LaSc2Pd [P4/mmm] was studied in DFT-r2SCAN, where its nearest-neighbour Sc–Pd distance equals 2.86 Å and its distance between nearest lanthanum atoms equals 3.41 Å.
Y8Bi3Sb3 [C2] was studied in r²SCAN+rVV10, where its nearest-neighbour Y–Sb distance equals 3.08 Å and its nearest-neighbour Y–Bi distance equals 3.12 Å.
Co3Ni3Ir [P63/m] was studied in DFT-r2SCAN, where its distance between nearest nickel atoms equals 2.46 Å, its nearest-neighbour Co–Ni distance equals 2.48 Å and its nearest-neighbour Co–Ir distance equals 2.52 Å.
Within DFT-r2SCAN, Nb4SnC2S [P-6m2] is found to have a nearest-neighbour Nb–C distance of 2.19 Å, a nearest-neighbour Nb–S distance of 2.60 Å and a nearest-neighbour Nb–Sn distance of 3.01 Å.
Zn2Ga8Al [C2/m] was studied in DFT-r2SCAN, where its nearest-neighbour Zn–Ga distance equals 2.51 Å, its distance between nearest gallium atoms equals 2.60 Å and its nearest-neighbour Zn–Al distance equals 2.60 Å.
AuGeTe3 [C2/m] was studied in r²SCAN+rVV10, where its nearest-neighbour Ge–Te distance equals 2.64 Å and its nearest-neighbour Au–Te distance equals 2.70 Å.
Within DFT-r2SCAN, PdPtSi [Pnma] is found to have a nearest-neighbour Pt–Si distance of 2.34 Å and a nearest-neighbour Pd–Si distance of 2.46 Å.
Within DFT-r2SCAN, Pt5Ge [C2/m] is found to have a nearest-neighbour Pt–Ge distance of 2.49 Å.
Within DFT-r2SCAN, BaMgPt2Ga [I-4m2] is found to have a nearest-neighbour Mg–Pt distance of 2.63 Å, a nearest-neighbour Pt–Ga distance of 2.63 Å and a nearest-neighbour Ba–Pt distance of 3.37 Å.
Within DFT-r2SCAN, Zr4AuInN2 [P-6m2] is found to have a nearest-neighbour Zr–N distance of 2.27 Å, a nearest-neighbour Zr–Au distance of 2.94 Å and a nearest-neighbour Zr–In distance of 3.12 Å.
Within DFT-r2SCAN, Ca6AgIn2 [P-3m1] is found to have a nearest-neighbour Ca–Ag distance of 2.93 Å and a nearest-neighbour Ca–In distance of 3.22 Å.
Within r²SCAN+rVV10, Rb2CoMnSe4 [Fddd] is found to have a nearest-neighbour Co–Se distance of 2.33 Å, a nearest-neighbour Mn–Se distance of 2.37 Å and a nearest-neighbour Rb–Se distance of 3.48 Å.
Li2MnBr6 [P-31m] was studied in r²SCAN+U+rVV10, where its nearest-neighbour Mn–Br distance equals 2.48 Å and its nearest-neighbour Li–Br distance equals 2.66 Å.
Within r²SCAN+rVV10, Th2CCl3 [C2/m] is found to have a nearest-neighbour Th–C distance of 2.36 Å and a nearest-neighbour Th–Cl distance of 2.86 Å.
Within DFT-r2SCAN, Ti3Rh2 [P4/mmm] is found to have a nearest-neighbour Ti–Rh distance of 2.65 Å and a distance between nearest titanium atoms of 2.79 Å.
Within DFT-r2SCAN, La2Au6Al [P-3m1] is found to have a nearest-neighbour Au–Al distance of 2.61 Å and a nearest-neighbour La–Au distance of 3.18 Å.
NbPd4Ge [C2/c] was studied in DFT-r2SCAN, where its nearest-neighbour Pd–Ge distance equals 2.54 Å and its nearest-neighbour Nb–Pd distance equals 2.72 Å.
Within DFT-r2SCAN, CrFeRuGe [F-43m] is found to have a nearest-neighbour Cr–Fe distance of 2.53 Å, a nearest-neighbour Cr–Ru distance of 2.53 Å and a nearest-neighbour Fe–Ge distance of 2.53 Å.
Within DFT-r2SCAN, TiAuZn [P-6m2] is found to have a nearest-neighbour Au–Zn distance of 2.53 Å and a distance between nearest titanium atoms of 2.90 Å.
YCo2Al8 [Pbam] was studied in DFT-r2SCAN, where its nearest-neighbour Co–Al distance equals 2.31 Å and its nearest-neighbour Y–Al distance equals 3.09 Å.
Y4CoPd3 [P4/mmm] was studied in DFT-r2SCAN, where its nearest-neighbour Y–Co distance equals 2.96 Å and its nearest-neighbour Y–Pd distance equals 3.00 Å.
Nb7Mo [I4/mmm] was studied in DFT-r2SCAN, where its nearest-neighbour Nb–Mo distance equals 2.82 Å and its distance between nearest niobium atoms equals 2.82 Å.
Within DFT-r2SCAN, Cu2AlSeS2 [Cc] is found to have a nearest-neighbour Al–S distance of 2.25 Å, a nearest-neighbour Cu–S distance of 2.25 Å and a nearest-neighbour Al–Se distance of 2.41 Å.
Within r²SCAN+rVV10, C12H18BaN8O10 [C2] is found to have a nearest-neighbour N–H distance of 1.02 Å, a nearest-neighbour C–H distance of 1.08 Å, a nearest-neighbour O–N distance of 1.23 Å, a nearest-neighbour C–O distance of 1.26 Å, a nearest-neighbour C–N distance of 1.32 Å and a distance between nearest carbon atoms of 1.37 Å.
Sr2Ag3ZnGe4 [P-4m2] was studied in DFT-r2SCAN, where its nearest-neighbour Ag–Ge distance equals 2.58 Å, its nearest-neighbour Zn–Ge distance equals 2.63 Å and its nearest-neighbour Sr–Ge distance equals 3.35 Å.
Ca2PaIr2 [C2/c] was studied in DFT-r2SCAN, where its nearest-neighbour Pa–Ir distance equals 2.60 Å and its nearest-neighbour Ca–Ir distance equals 3.06 Å.
Within r²SCAN+rVV10, Sr6As3N [P21/c] is found to have a nearest-neighbour Sr–N distance of 2.61 Å and a nearest-neighbour Sr–As distance of 3.00 Å.
Within DFT-r2SCAN, Mg2InNbN4 [Pmn21] is found to have a nearest-neighbour Nb–N distance of 1.94 Å, a nearest-neighbour Mg–N distance of 2.09 Å and a nearest-neighbour In–N distance of 2.15 Å.
Ag2GeTe3 [Cmc21] was studied in r²SCAN+rVV10, where its nearest-neighbour Ge–Te distance equals 2.56 Å and its nearest-neighbour Ag–Te distance equals 2.75 Å.
Mn4FeRh5 [P4/mmm] was studied in DFT-r2SCAN, where its nearest-neighbour Fe–Rh distance equals 2.58 Å and its nearest-neighbour Mn–Rh distance equals 2.61 Å.
Cs3CaGe2Br9 [P-3m1] was studied in r²SCAN+rVV10, where its nearest-neighbour Ge–Br distance equals 2.75 Å, its nearest-neighbour Ca–Br distance equals 2.83 Å and its nearest-neighbour Cs–Br distance equals 3.93 Å.
Within DFT-r2SCAN, Ag2Au3Al2 [C2/m] is found to have a nearest-neighbour Au–Al distance of 2.55 Å and a nearest-neighbour Ag–Al distance of 2.75 Å.